DFT results

We ran M06-2X on rhombohedral MgCd₂ZnTe₄ (R3m) and found that its calculated band gap is 4.2 eV. When tetragonal AgInGeO₄ (I4̄) is calculated with DD-RSH-CAM, the calculated band gap is 4.1 eV. When tetragonal AlBP₂ (P4̄m2) (-1.5% [110] uniaxial strain) is calculated with r²SCAN0, the calculated band gap is 2.0 eV. When In2Ga3N4Sb (R3m) is calculated with HSE, the calculated band gap is 0.0 eV. We ran B3LYP on trigonal diantimony trisulfide (P3̄m1) and found that its calculated band gap is 1.5 eV. In the lab, Sb2S3 (orthorhombic, Pnma) shows a band gap of 1.72 eV (298 K, direct). We ran LDA (VWN) on orthorhombic Ba₂Au₂Sn (Immm) ((100) biaxial strain, ε = -3%) and found that its calculated band gap is 0.0 eV. We ran HISS on trigonal Cd₃MgS₃Te (P3m1) and found that its calculated band gap is 1.4 eV. When monoclinic Ca₂RhPdZn (Cm) is calculated with HSE, the calculated band gap is 0.0 eV.